Relaxed structures from a DFT study of the P vacancy at the In core of the 30° Shockley partial in InP (F-43m)

They can include metastable forms and reference structures, such as a clean host or a free molecule. Learned potentials proposed many of the starting structures, and made any amorphous part.

The defect in the perfect supercell (In288P287, charge -1), relaxed in r2SCAN:
575
Lattice="21.7031 -20.4618 0 21.7031 20.4618 0 0 0 16.707" pbc="T T T"
In 21.702 -20.456 0.02
P 21.706 -17.897 0.011
In 24.116 -17.045 0.006
P 16.888 -14.473 0.013
P 24.121 -14.485 0
In 19.299 -13.629 0.007
P 12.056 -11.085 0.009
P 19.297 -11.072 0.003
In 14.468 -10.231 0.006
P 14.469 -7.671 0.004
In 9.642 -6.823 0.007
In 16.881 -6.817 -0.001
P 9.643 -4.264 0.006
In 4.811 -3.414 0.011
In 12.055 -3.409 0.001
P 4.821 -0.854 0.009
P 33.801 -0.827 0.03
P 40.999 -0.841 0.03
In 7.232 0.001 0.004
In 36.182 0.076 0.034
P 28.949 2.549 0
P 7.237 2.56 -0.001
P 36.184 2.619 0.033
In 31.37 3.38 0
In 38.598 3.433 0.022
P 31.356 5.947 0.006
In 26.529 6.815 0.004
In 33.761 6.816 0.011
P 26.524 9.374 0.007
In 21.692 10.236 0.001
In 28.937 10.223 0.009
P 21.689 12.793 0.006
P 28.934 12.783 0.01
In 24.101 13.641 0.01
P 24.101 16.2 0.013
In 19.278 17.064 0.031
P 38.582 -4.238 0.063
P 32.57 -7.652 2.045
In 34.986 -6.785 1.988
P 27.846 -4.246 2.038
In 30.314 -3.422 1.966
In 15.656 6.885 2.041
P 15.631 9.455 1.994
In 20.502 -17.045 2.101
P 20.503 -14.485 2.095
P 27.736 -14.488 2.082
In 15.677 -13.632 2.102
In 22.915 -13.632 2.089
P 15.676 -11.074 2.097
P 22.919 -11.073 2.084
P 30.148 -11.073 2.069
In 18.089 -10.223 2.091
In 25.333 -10.218 2.076
In 32.557 -10.203 2.058
P 10.848 -7.674 2.096
P 18.09 -7.665 2.087
P 25.343 -7.659 2.072
In 13.26 -6.82 2.092
In 20.503 -6.813 2.082
In 27.761 -6.802 2.056
P 6.023 -4.267 2.1
P 13.263 -4.261 2.09
P 20.511 -4.255 2.079
P 35.008 -4.239 2.107
In 8.434 -3.412 2.095
In 15.676 -3.406 2.084
In 22.929 -3.407 2.075
P 1.208 -0.851 2.106
P 8.44 -0.853 2.092
P 30.175 -0.863 2.074
P 15.677 -0.848 2.082
P 22.921 -0.848 2.078
P 37.382 -0.847 2.113
In 3.617 0.001 2.099
In 10.851 0.004 2.086
In 18.089 0.008 2.078
In 25.338 -0.001 2.076
In 32.58 -0.005 2.105
In 39.785 0.005 2.116
P 3.62 2.56 2.094
P 10.854 2.563 2.081
P 18.087 2.566 2.073
P 25.328 2.558 2.084
P 32.566 2.558 2.106
P 39.796 2.567 2.109
In 6.03 3.416 2.087
In 13.264 3.425 2.076
In 20.5 3.418 2.079
In 27.745 3.402 2.089
In 34.968 3.43 2.121
P 13.261 5.983 2.068
P 20.495 5.975 2.077
P 27.736 5.962 2.093
P 34.967 5.986 2.108
In 8.444 6.832 2.074
In 22.909 6.823 2.087
In 30.151 6.806 2.095
P 22.903 9.381 2.089
P 30.144 9.368 2.098
In 25.316 10.229 2.095
In 32.553 10.228 2.098
In 18.06 10.255 2.069
P 18.046 12.809 2.058
P 25.313 12.788 2.098
In 20.464 13.649 2.085
In 27.726 13.635 2.1
P 20.493 16.206 2.118
In 22.902 17.051 2.109
In 37.417 -3.42 2.177
In 31.369 -6.818 4.138
P 24.159 -4.255 4.15
P 31.374 -4.262 4.142
In 26.591 -3.414 4.123
P 16.866 5.996 4.13
P 12.057 9.387 4.146
In 14.468 10.249 4.129
P 14.463 12.802 4.099
P 21.707 -17.9 4.19
In 24.116 -17.048 4.183
P 16.883 -14.488 4.189
P 24.118 -14.49 4.178
In 19.294 -13.636 4.183
In 26.529 -13.636 4.171
P 12.056 -11.079 4.19
P 19.296 -11.077 4.178
P 26.531 -11.078 4.166
In 14.467 -10.227 4.185
In 21.709 -10.223 4.172
In 28.944 -10.223 4.158
P 14.468 -7.669 4.181
P 21.714 -7.665 4.168
P 28.95 -7.667 4.151
In 9.64 -6.824 4.186
In 16.881 -6.815 4.175
In 24.13 -6.813 4.158
P 9.64 -4.264 4.186
P 16.886 -4.257 4.172
In 4.817 -3.414 4.191
In 12.053 -3.41 4.179
In 19.3 -3.404 4.167
In 33.781 -3.403 4.171
P 4.822 -0.854 4.188
P 12.057 -0.851 4.175
P 26.545 -0.856 4.163
P 19.299 -0.845 4.166
P 33.772 -0.846 4.205
P 40.999 -0.847 4.203
In 0.001 0.003 4.194
In 7.232 0 4.181
In 14.47 0.006 4.169
In 21.714 0.006 4.167
In 28.963 -0.019 4.164
In 36.184 -0.001 4.199
P 28.949 2.544 4.177
P 7.235 2.559 4.176
P 14.468 2.564 4.163
P 21.707 2.564 4.169
P 36.177 2.561 4.2
In 9.646 3.415 4.17
In 16.875 3.434 4.152
In 24.123 3.41 4.174
In 31.358 3.403 4.194
In 38.586 3.414 4.195
P 9.646 5.972 4.164
P 24.115 5.969 4.177
P 31.352 5.963 4.192
In 12.056 6.833 4.157
In 19.283 6.834 4.162
In 26.53 6.815 4.183
In 33.76 6.825 4.197
P 19.275 9.391 4.157
P 26.522 9.375 4.186
In 21.689 10.238 4.173
In 28.938 10.218 4.19
P 21.683 12.795 4.175
P 28.932 12.78 4.19
In 16.875 13.644 4.173
In 24.098 13.641 4.185
P 24.109 16.199 4.2
In 19.306 17.057 4.22
P 38.611 -4.262 4.26
P 30.144 -11.083 6.247
P 25.325 -7.671 6.249
P 32.556 -7.675 6.233
In 27.742 -6.823 6.239
In 34.968 -6.821 6.197
P 27.743 -4.265 6.241
In 22.936 -3.409 6.239
In 30.157 -3.419 6.229
P 18.082 2.572 6.243
P 13.26 5.969 6.245
In 15.673 6.823 6.235
P 15.671 9.376 6.217
In 10.855 10.232 6.238
In 20.494 -17.052 6.277
P 20.497 -14.492 6.272
P 27.731 -14.494 6.26
In 15.673 -13.642 6.277
In 22.908 -13.64 6.266
P 15.674 -11.082 6.272
P 22.909 -11.082 6.261
In 18.086 -10.229 6.266
In 25.321 -10.229 6.254
P 10.848 -7.675 6.275
P 18.088 -7.669 6.262
In 13.26 -6.821 6.27
In 20.5 -6.815 6.254
P 6.014 -4.267 6.286
P 13.264 -4.262 6.267
P 20.515 -4.256 6.25
P 34.972 -4.267 6.263
In 8.428 -3.414 6.276
In 15.678 -3.407 6.261
In 37.378 -3.412 6.33
P 1.203 -0.852 6.285
P 8.437 -0.856 6.27
P 22.922 -0.85 6.253
P 30.155 -0.861 6.263
P 37.379 -0.853 6.296
P 15.677 -0.848 6.257
In 3.612 -0.002 6.276
In 10.849 -0.001 6.263
In 18.089 0.012 6.251
In 25.341 -0.008 6.256
In 32.568 -0.01 6.297
In 39.788 -0.004 6.293
P 32.561 2.548 6.286
P 3.616 2.557 6.272
P 10.85 2.556 6.258
P 25.33 2.552 6.262
P 39.788 2.557 6.284
In 6.027 3.41 6.265
In 13.261 3.414 6.253
In 20.497 3.42 6.255
In 27.747 3.395 6.269
In 34.972 3.402 6.29
P 20.489 5.979 6.254
P 27.735 5.956 6.272
P 34.967 5.964 6.281
In 8.44 6.823 6.253
In 22.903 6.826 6.263
In 30.152 6.796 6.29
P 22.895 9.385 6.267
P 30.144 9.361 6.281
In 18.079 10.236 6.256
In 25.31 10.23 6.273
In 32.551 10.227 6.279
P 18.081 12.791 6.265
P 25.305 12.789 6.278
In 20.489 13.643 6.274
In 27.72 13.636 6.276
P 20.498 16.201 6.313
In 22.905 17.05 6.295
In 26.522 -13.644 8.348
P 26.522 -11.087 8.343
In 21.699 -10.231 8.349
In 28.935 -10.235 8.336
P 21.698 -7.673 8.343
P 28.936 -7.679 8.329
In 24.111 -6.821 8.334
In 31.354 -6.833 8.33
P 16.889 -4.26 8.348
P 24.121 -4.263 8.337
P 31.346 -4.276 8.322
In 19.305 -3.405 8.341
In 26.537 -3.416 8.334
P 26.543 -0.858 8.349
P 19.296 -0.846 8.341
In 14.469 0.002 8.346
In 21.712 0.001 8.342
P 14.469 2.559 8.341
P 21.704 2.56 8.343
In 9.642 3.407 8.347
In 16.88 3.416 8.338
In 24.12 3.407 8.348
P 9.643 5.962 8.341
P 16.876 5.973 8.331
In 12.054 6.818 8.336
In 19.285 6.834 8.347
P 12.053 9.372 8.327
In 14.468 10.215 8.311
P 14.476 12.762 8.269
P 21.697 -17.907 8.367
In 24.108 -17.056 8.36
P 16.876 -14.499 8.365
P 24.11 -14.497 8.355
In 19.287 -13.645 8.36
P 12.055 -11.094 8.365
P 19.288 -11.085 8.355
In 14.466 -10.236 8.362
P 14.469 -7.675 8.357
In 9.639 -6.824 8.362
In 16.881 -6.819 8.351
P 9.642 -4.265 8.361
P 38.569 -4.263 8.429
In 4.798 -3.417 8.378
In 12.055 -3.411 8.355
In 33.76 -3.433 8.354
P 4.815 -0.858 8.366
P 12.057 -0.853 8.352
P 33.768 -0.877 8.384
P 40.985 -0.857 8.385
In 7.227 -0.005 8.358
In 28.964 -0.017 8.363
In 36.175 -0.019 8.391
In 43.393 -0.004 8.373
P 28.948 2.542 8.363
P 36.17 2.544 8.378
P 7.231 2.552 8.353
In 31.375 3.352 8.403
In 38.577 3.402 8.372
P 31.358 5.925 8.379
P 24.111 5.967 8.351
In 26.526 6.812 8.358
In 33.759 6.806 8.372
P 19.277 9.392 8.356
P 26.52 9.373 8.359
In 21.69 10.239 8.36
In 28.934 10.222 8.364
P 21.684 12.798 8.374
P 28.931 12.782 8.364
In 16.875 13.644 8.357
In 24.097 13.642 8.37
P 24.083 16.2 8.4
In 19.274 17.044 8.402
P 20.489 -14.501 10.449
P 27.726 -14.502 10.436
In 22.9 -13.647 10.443
P 15.671 -11.092 10.449
P 22.9 -11.089 10.437
P 30.137 -11.093 10.422
In 18.082 -10.234 10.444
In 25.312 -10.237 10.43
In 32.548 -10.229 10.414
P 10.849 -7.677 10.449
P 18.085 -7.674 10.44
P 25.303 -7.68 10.423
P 32.55 -7.681 10.416
In 34.987 -6.857 10.352
In 13.261 -6.822 10.445
In 20.498 -6.819 10.435
In 27.714 -6.829 10.408
P 13.265 -4.263 10.443
P 20.507 -4.26 10.434
P 27.734 -4.274 10.421
P 34.957 -4.311 10.418
In 8.433 -3.414 10.45
In 15.679 -3.409 10.437
In 22.925 -3.412 10.434
In 30.156 -3.434 10.422
P 8.437 -0.856 10.446
P 15.677 -0.85 10.435
P 22.917 -0.853 10.433
In 10.849 -0.002 10.44
In 18.09 0.005 10.432
In 25.334 -0.007 10.437
P 3.61 2.549 10.448
P 10.85 2.555 10.436
P 18.085 2.564 10.43
P 25.324 2.553 10.439
In 6.021 3.403 10.441
In 13.262 3.41 10.43
In 20.498 3.414 10.433
In 27.74 3.396 10.45
P 13.261 5.965 10.424
P 20.492 5.973 10.434
P 27.733 5.958 10.447
In 8.436 6.814 10.429
In 15.672 6.827 10.421
In 22.906 6.822 10.44
P 15.664 9.38 10.413
P 22.901 9.38 10.445
In 25.314 10.227 10.449
In 18.066 10.258 10.446
In 20.486 -17.061 10.456
In 15.668 -13.655 10.456
P 6.021 -4.269 10.457
In 37.349 -3.441 10.539
P 1.189 -0.859 10.463
P 30.163 -0.879 10.453
P 37.362 -0.874 10.483
In 3.603 -0.01 10.454
In 39.763 -0.012 10.473
P 32.577 2.447 10.49
P 39.779 2.548 10.461
In 34.96 3.378 10.472
P 34.962 5.944 10.458
In 30.148 6.803 10.454
P 30.142 9.365 10.451
In 32.552 10.225 10.451
P 18.052 12.818 10.472
P 25.311 12.786 10.455
In 27.723 13.634 10.454
In 20.465 13.655 10.462
P 20.41 16.212 10.537
In 22.841 17.044 10.489
In 32.621 -0.154 10.558
P 21.691 -17.917 12.543
In 24.102 -17.064 12.536
P 16.871 -14.512 12.543
P 24.105 -14.505 12.531
In 26.516 -13.654 12.524
In 19.281 -13.65 12.537
P 12.055 -11.089 12.538
P 19.287 -11.089 12.532
P 26.509 -11.099 12.518
In 28.921 -10.253 12.509
In 14.466 -10.234 12.536
In 21.7 -10.232 12.528
P 14.468 -7.674 12.533
P 21.704 -7.673 12.524
P 28.883 -7.705 12.496
In 31.281 -6.857 12.497
In 9.642 -6.824 12.537
In 16.88 -6.819 12.529
In 24.118 -6.82 12.52
P 9.644 -4.265 12.537
P 16.885 -4.261 12.526
P 24.137 -4.262 12.523
P 31.336 -4.312 12.497
In 4.807 -3.416 12.543
In 12.056 -3.411 12.531
In 19.3 -3.407 12.523
In 26.562 -3.419 12.528
P 4.816 -0.858 12.54
P 12.058 -0.853 12.529
P 26.539 -0.86 12.526
P 19.296 -0.849 12.521
In 7.228 -0.004 12.534
In 14.47 0.003 12.524
In 21.711 0.001 12.522
In 28.96 -0.024 12.541
P 28.948 2.54 12.535
P 7.23 2.553 12.53
P 14.468 2.561 12.521
P 21.704 2.56 12.522
In 9.642 3.408 12.524
In 16.878 3.422 12.519
In 24.119 3.408 12.527
In 31.368 3.376 12.543
P 31.354 5.942 12.54
P 9.64 5.963 12.519
P 16.872 5.98 12.518
P 24.114 5.966 12.528
In 12.051 6.82 12.51
In 19.285 6.831 12.522
In 26.527 6.815 12.534
In 33.759 6.812 12.541
P 12.047 9.37 12.5
P 19.281 9.388 12.525
P 26.523 9.374 12.537
In 14.451 10.24 12.501
In 21.693 10.237 12.533
In 28.936 10.221 12.54
P 14.441 12.782 12.468
P 21.685 12.793 12.543
P 28.934 12.781 12.541
In 24.097 13.637 12.544
P 33.813 -1.17 12.629
P 40.966 -0.863 12.563
In 36.13 -0.069 12.585
In 43.38 -0.018 12.55
P 36.156 2.508 12.554
In 38.563 3.383 12.552
In 16.816 13.701 12.553
P 24.097 16.195 12.551
In 19.113 17.039 12.633
In 33.879 -3.913 12.73
P 38.346 -4.211 12.773
In 34.765 -6.423 14.261
In 20.493 -17.049 14.63
P 20.498 -14.49 14.625
P 27.728 -14.497 14.613
In 15.673 -13.644 14.628
In 22.909 -13.638 14.619
P 15.674 -11.083 14.624
P 22.91 -11.08 14.616
P 30.138 -11.085 14.596
In 18.085 -10.229 14.62
In 25.323 -10.227 14.61
In 32.551 -10.223 14.584
P 10.85 -7.676 14.626
P 18.088 -7.67 14.617
P 25.325 -7.669 14.608
P 32.526 -7.682 14.559
In 13.261 -6.821 14.622
In 20.501 -6.817 14.613
In 27.741 -6.817 14.605
P 6.022 -4.267 14.629
P 13.264 -4.262 14.62
P 20.509 -4.258 14.611
P 27.788 -4.261 14.613
In 8.434 -3.413 14.625
In 15.677 -3.408 14.615
In 22.927 -3.41 14.61
In 30.232 -3.443 14.624
P 1.197 -0.855 14.636
P 8.438 -0.854 14.622
P 22.918 -0.851 14.61
P 30.176 -0.876 14.617
P 15.677 -0.849 14.612
In 32.614 -0.071 14.612
In 3.608 -0.005 14.629
In 10.85 0.002 14.617
In 18.089 0.007 14.609
In 25.335 -0.005 14.614
P 32.572 2.506 14.622
P 3.613 2.554 14.624
P 10.851 2.559 14.613
P 18.085 2.565 14.607
P 25.326 2.554 14.615
P 39.788 2.564 14.642
In 6.024 3.408 14.619
In 13.262 3.418 14.608
In 20.499 3.416 14.61
In 27.743 3.4 14.619
In 34.967 3.401 14.632
P 13.26 5.975 14.602
P 20.494 5.974 14.609
P 27.734 5.96 14.622
P 34.965 5.964 14.629
In 8.436 6.823 14.607
In 15.665 6.849 14.605
In 22.907 6.823 14.616
In 30.15 6.804 14.626
P 15.659 9.406 14.593
P 22.903 9.38 14.62
P 30.144 9.366 14.627
In 25.315 10.228 14.626
In 32.553 10.226 14.627
In 18.07 10.258 14.607
P 18.053 12.81 14.619
P 25.313 12.786 14.63
In 20.465 13.644 14.632
In 27.725 13.636 14.629
P 20.465 16.202 14.645
In 22.878 17.049 14.633
P 37.376 -0.819 14.677
In 39.781 0.002 14.653
In 36.954 -3.35 14.971
In 34.292 -3.356 16.494
P 14.337 12.993 16.46
In 31.402 -6.757 16.65
P 31.674 -4.206 16.604
In 14.419 10.402 16.604
In 26.532 -13.627 16.701
P 26.542 -11.068 16.696
In 21.709 -10.222 16.704
In 28.957 -10.202 16.685
P 21.71 -7.664 16.701
P 28.981 -7.641 16.682
In 24.125 -6.814 16.697
P 16.885 -4.259 16.703
P 24.143 -4.256 16.697
In 19.3 -3.406 16.699
In 26.567 -3.415 16.692
P 12.058 -0.851 16.705
P 26.547 -0.855 16.698
P 19.296 -0.847 16.697
In 14.47 0.006 16.701
In 21.711 0.003 16.698
In 28.968 -0.012 16.693
P 14.469 2.563 16.696
P 21.706 2.561 16.698
In 9.648 3.42 16.701
In 16.878 3.426 16.694
In 24.121 3.41 16.703
P 9.652 5.978 16.694
P 16.875 5.984 16.687
P 24.115 5.968 16.705
In 12.063 6.848 16.687
In 19.288 6.836 16.695
P 12.056 9.406 16.675
P 19.279 9.391 16.695
In 16.799 13.678 16.684
